1. ordered In0.5Ga0.5Sb0.5As0.5(11-20) slab (No. 156), thickness t = 6.6 Å: DFT-PBEsol ionization potential (IP) 5.07 eV
2. Si3N4, (0001) film, about 7 Å thick: HSE06@PBE calculated VBM–CBM gap 3.26 eV